Simulation summary

At the HSE06-D3(BJ)//r2SCAN+rVV10 level, HfCl4 adsorbed on a full inhibitor layer of HCOOH (bound by HCOOH + OH* → CHO2* + H2O; 4.1 per nm²), less one molecule per cell, on a-SiO2 with an OH site density of 4.1 sites/nm² (supercell area of 1.45 nm²) (remark: not checked against measurements; one patch of a glass that a learned potential made; the slab has a lower form) shows a molecular adsorption energy (negative if bound) of -1.07 eV.
At the r2SCAN+rVV10//rev-vdW-DF2 level, splitting of chemisorbed SiBr2Cl2 into adsorbed SiBrCl2 and a bromine adatom on Si-terminated NbSi2(10-12) (remark: not checked against measurements) shows a reaction energy (each species adsorbed separately) of -1.39 eV.
At the RPBE on PBEsol geometries level, 1/2⟨110⟩ edge dislocation with an N interstitial in cubic Cu (space group #225) (Burgers vector b = 1/2⟨110⟩, ξ = ⟨112⟩, glide on (111), linear defect density of 1 per 8.7 Å) (remark: the same calculation in r2SCAN missed its lab check) shows a binding energy to the dislocation (positive if they attract) of 0.35 eV.
According to ωB97M-V//ωB97X-D3(BJ), gaseous HfHCl2⁻ (singlet, anion of: dichlorohydridohafnium) has an electronic energy of the triplet relative to the singlet of 0.25 eV.
According to PBE0-D3(BJ)//ωB97X-D3(BJ), the gas-phase dissociative ionization e⁻ + GaF3(NCMe) → GaF3 + MeCN⁺ + 2 e⁻ (NCMe: acetonitrile) (remark: not checked against measurements) has a thermochemical threshold energy at 0 K of 12.95 eV.
According to CCSD(T)//ωB97X-D3(BJ), the gas-phase dissociative electron attachment e⁻ + Sb(OH)3 → Sb(OH)2⁻ + OH (remark: not checked against measurements) has a thermochemical threshold energy at 0 K of 2.83 eV.
At the ωB97M-V//ωB97X-D3(BJ) level, the gas-phase ion-pair formation e⁻ + SiH2(OiPr) → SiH2⁻ + OiPr⁺ (rearranged) + e⁻ (remark: not checked against measurements) shows a thermochemical threshold energy at 0 K of 8.22 eV.
According to r2SCAN, an O atom (bonded to 2 Ga and 1 Zn; 3.54 Å from the defect) at an O vacancy (charge +2; the missing O was bonded to 2 In and 1 Ga; nearest metals Ga at 2.2 Å, In at 2.5 Å, In at 2.6 Å, Ga at 3.1 Å and In at 3.4 Å) in amorphous In-Ga-Zn oxide (In:Ga:Zn = 1:4:1) (remark: not checked against measurements; a learned potential made the glass; without the cell's charged background, about 0.2 eV higher per unit of positive charge; with the core hole its sign may differ) has an initial-state O 1s binding-energy shift (relative to its element's mean in the defect-free film) of 0.27 eV and an initial-state O 1s binding-energy shift (relative to the same atom without the defect) of 0.30 eV.
According to PBEsol with a finer k-mesh on r2SCAN+rVV10 geometries, a shorted MIM structure with TiC(001) plates and a (001)-oriented P4mm KNbO3 insulator (17 cation planes thick, ending in NbO2, rock-salt TiC strained to fit the film, abrupt single-domain model) (remark: the same calculation in r2SCAN+rVV10 missed its lab check; the electrode is strained by up to 8.1%; sensitive to the k-mesh; carriers spilled into the film in r2SCAN+rVV10, so barriers and fields reflect a pinned band edge, not the interface; includes any change in the interface's bonding) has a change in the electron barrier on polarization switching (pointing away from the electrode minus toward it) of 0.34 eV.
According to RPBE//rev-vdW-DF2, ring-C5 adsorbed on Ru(10-15) (ring-C5: a ring of bare carbon atoms) (remark: the same calculation in rev-vdW-DF2 missed its lab check) has a formation energy (against CH4(g) and H2(g)) of 10.18 eV.
At the r2SCAN+rVV10 level, the reaction H2(g) + Cl* → H* + HCl(g) (exchange with a surface group; the two bonds swap partners) at a surface Si atom on otherwise H-saturated 4H-SiC(11-20) (neighbouring C site occupied by H, cell area 1.07 nm²) shows a length of the new H-Si bond in the product of 1.49 Å.
At the r2SCAN ΔSCF on r2SCAN+rVV10 geometries level, a Hf atom (bonded to 4 Cl and H) of intact adsorbed HfCl4 on Si0.5Ge0.5(100)-2×1 with 1 ML of H (one on every dimer atom) (θ = 0.82 nm⁻²) (remark: its lab check passed, but had no case like this; one random arrangement of the alloy; its calibration, in a metal, may not carry over; less sure, as electrons probably drifted into a level that the hole pulls down; less sure for a transition metal in a compound) shows a core-level Hf 4f7/2 binding energy (from the vacuum level of the adsorbate-free surface, calibrated to one measured line) of 22.33 eV.
According to ωB97M-V/SMD//B3LYP-D4 with 12 explicit outer waters, the reaction [PbCl(H2O)3]⁺(aq) ⇌ [PbCl(OH)(H2O)2](aq) + H⁺(aq) (remark: this method missed its lab check; the method's mean absolute error on like measurements is 1.6 log units) has a pKa at 25 °C of 9.4 and a standard Gibbs energy of reaction at 25 °C of 53.7 kJ/mol.
According to PBE0-D3(BJ)//ωB97X-D3(BJ), the gas-phase ion-pair formation e⁻ + GeH2Et → GeHEt⁺ + H⁻ + e⁻ (remark: not checked against measurements) has a thermochemical threshold energy at 0 K of 9.87 eV.
At the detailed balance with unit sticking on r2SCAN+rVV10//rev-vdW-DF2 level, Al(CH3)2I adsorbed on Mo(321) (remark: the same calculation in rev-vdW-DF2 missed its lab check on binding energies; some starts fell apart, so it may be short-lived) shows a log10 of the desorption rate constant in s⁻¹ (200 °C) of -18.5, a log10 of the desorption rate constant in s⁻¹ (300 °C) of -12.0 and a log10 of the desorption rate constant in s⁻¹ (400 °C) of -7.5.
According to r2SCAN+rVV10, Y-substituted wurtzite Al0.67Sc0.33N (16.7% cation-site substitution) ((0001)-oriented film at -1% biaxial strain, single Al24Sc16Y8N48 special quasirandom structure) has a volume per cation site of 25.00 Å³, a c/a ratio of 1.508, a mean internal parameter u of 0.4015 and a mean in-plane stress (positive if tensile) of -2.1 GPa.
At the HSE06-D3(BJ)//r2SCAN+rVV10 level, the reaction Zr(HCOO)2* + HCOOH(g) → Zr(HCOO)3* + H* (on O) at a top Zr atom (originally bonded to 6 O) on unmodified (-111) face of monoclinic-phase ZrO2 (cell area 1.33 nm²) (remark: not checked against measurements; a state may be metastable) shows a reaction energy of the ligand's uptake of -1.67 eV.
At the r2SCAN+rVV10//rev-vdW-DF2 level, NH2(ads) on the mixed Si–Ti termination of C54-TiSi2(131) (unit cell edges a < b < c) (remark: the same calculation in rev-vdW-DF2 missed its lab check) shows a formation energy (against NH3(g) and H2(g)) of -1.17 eV.
According to ωB97M-V/C-PCM//B3LYP-D4, the aqueous cleavage of the B-O bond of [B(OH)3-OH]⁻ by H2O2 (keeping its O-O bond) (3 additional explicit water molecules, 1 M etchant, dissociative pathway) (remark: this method missed its lab check) has a Gibbs energy of the reactant complex relative to the separated reactants (25 °C) of -14.5 kJ/mol, a Gibbs energy of the first transition state relative to the separated reactants (B-O breaks and H transfer, 25 °C) of 30.7 kJ/mol, a Gibbs energy of the intermediate relative to the separated reactants (with the bond broken and nothing in its place, 25 °C) of -9.0 kJ/mol, a Gibbs energy of the second transition state relative to the separated reactants (B-O forms, 25 °C) of 17.6 kJ/mol and a Gibbs energy of the product complex relative to the separated reactants (25 °C) of -23.4 kJ/mol.
According to r2SCAN + a Boltzmann size-effect model, orthorhombic Ni3Sn (space group #59) (top surface (010), transport within that plane at right angles to [100], monocrystalline, completely diffuse boundary scattering, cell chosen with a < b) (remark: not checked against measurements; its bulk resistivity comes from a calculation that missed its lab check) has a square-wire resistivity at 295 K (5 nm wide) of 28.8 μΩ cm, a square-wire resistivity at 295 K (10 nm wide) of 17.8 μΩ cm and a square-wire resistivity at 295 K (20 nm wide) of 12.3 μΩ cm.
According to optB88-vdW//rev-vdW-DF2, C6* (chain) → CCCCC* + C* on Al-terminated Al3Ta(110) (chain-C6: a chain of bare carbon atoms) (remark: not checked against measurements) has a reaction energy (each species adsorbed separately) of 0.72 eV.
According to r2SCAN, Co on Au's site in Au (space group Fm-3m) (remark: the same calculation in PBEsol missed its lab check) has an isotropic principal value of the elastic dipole (positive if it expands the crystal) of -4.1 eV.
At the HSE06-D3(BJ)//r2SCAN+rVV10 with a ωB97M-V cluster correction level, the reaction PH3(g) → PH2* + H* (dissociative adsorption) at the two atoms of one dimer (bare Si and bare Si) on Br/Si(001)-(2×1), Br-covered everywhere but the reaction site (surface supercell of 2.36 nm²) (remark: not checked against measurements) shows an adsorption energy before reaction (negative if bound) of -1.49 eV and a reaction energy (from the separated reactants to the product) of -2.54 eV.
At the transition-state theory on rev-vdW-DF2//r2SCAN+rVV10 level, the reaction O-[C4H12NSi]* + Ru(EtCp)2 → O-Ru(EtCp)* + [C4H12NSi]EtCp (Ru(EtCp)2 = bis(ethylcyclopentadienyl)ruthenium) at a full inhibitor layer of bis(dimethylamino)dimethylsilane (bound by SiMe2(NMe2)2 + H* → SiC4H12N* + C2H7N; 1.4 per nm²) on Cu2O(100) with a bridging OH density of 5.6 nm⁻², as a model of the native oxide on Cu (1.43 nm² supercell, gas pressure 10 Pa) (remark: not checked against measurements; from a constrained structure, not a true saddle; with estimated vibrations) shows a log10 of the rate constant of the reaction from the adsorbed state in s⁻¹ (250 °C) of -28.5.
At the PBEsol level, interstitial F in monoclinic HfO2 (space group P21/c) (in the lowest form on its migration path) (remark: not checked against measurements) shows a relaxation volume (charge -1, Fermi level at the valence band top) of 5.4 Å³ and a relaxation volume (charge -1, Fermi level at the conduction band bottom) of 3.9 Å³.
According to r2SCAN, charge-compensated Gd/Sc co-doped polar orthorhombic ZrO2 (Pca2_1) with Gd on 6.25% and Sc on 6.25% of cation sites and vacancies on 3.12% of O sites (σ = 0, Zr28Gd2Sc2O62 SQS (one configuration), monodomain, direction 1 = longest axis, direction 3 = +P defined from the fluorite structure) (remark: not checked against measurements; a more distorted form of the stress-free polar phase is lower) has an elastic constant C11 of 326 GPa, an elastic constant C22 of 364 GPa, an elastic constant C33 of 374 GPa, an elastic constant C23 of 126 GPa, an elastic constant C13 of 107 GPa and an elastic constant C12 of 133 GPa.
According to r2SCAN ΔSCF, an O atom (bonded to 1 Al at 1.73 Å and 1 Ta at 1.85 Å with an angle of 129°; 1.9 Å into the amorphous Al2O3 from the electrode's outer plane) in a stack of amorphous Al2O3 capacitor with TaN(001) electrodes and 4.8 excess O atoms per nm² (remark: atoms' shifts narrowly missed their lab check; one small model of the interface; the stack has a lower, rebuilt form; the shift's zero is unsure by a few tenths of an eV) has a core-level O 1s binding-energy shift (relative to the mean line 3 to 5.5 Å from the metal in the amorphous Al2O3) of -1.56 eV.
At the optB88-vdW//r2SCAN+rVV10 level, the reaction Ru(chd)(CO)3 → Ru(chd)(CO)2* + CO (Ru(chd)(CO)3 = tricarbonyl(1,3-cyclohexadiene)ruthenium) on amorphous Al2O3 with 7.2 OH per nm² (1.11 nm² cell) (remark: not checked against measurements; one patch of a glass that a learned potential made; other bonds change too; the slab has a lower form) shows a reaction energy (from the separated reactants to the adsorbed products) of -0.12 eV, a reaction energy (from the separated reactants to the separated products) of 0.18 eV and a desorption energy of the gaseous product of 0.30 eV.
At the HSE06//r2SCAN+rVV10 level, the reaction HCl(g) → HCl(surface, split or whole) on initially bare GaN(10-10) surface at HCl coverage of 1.0 nm⁻² (cell area 0.99 nm²) (remark: not checked against measurements) shows a mean reaction energy (from zero up to this coverage) of -2.95 eV.
At the a collision-limit estimate on PBE0-D3(BJ) level, the gas-phase reaction Te(NCO)2 → Te(NCO) + NCO (remark: not checked against measurements) shows a log10 of an upper bound on the high-pressure rate constant in s⁻¹ (200 °C) of -9.0, a log10 of an upper bound on the high-pressure rate constant in s⁻¹ (300 °C) of -4.3 and a log10 of an upper bound on the high-pressure rate constant in s⁻¹ (400 °C) of -1.0.
According to rev-vdW-DF2, the solid [Pb(acac)2] complex (molecular solid, P21/c, 4 f.u. per primitive cell) (remark: this method missed its lab check on differences between like compounds; probably too high, as the crystal has no thermal expansion or disorder) has a sublimation entropy at 298 K and 1 bar of 239 J/(mol K).
According to r2SCAN+rVV10, single Na atom on freestanding 1T-SnS2 monolayer with two S vacancies at nearest sites on opposite faces (remark: this method missed its lab check; a site away from the opening is lower) has a binding energy (at its deepest site, against the free atom, positive if bound) of 2.33 eV, an energy relative to bulk Na (at its deepest site) of -1.19 eV and an energy relative to an adatom on the pristine sheet (at its deepest site) of 0.04 eV.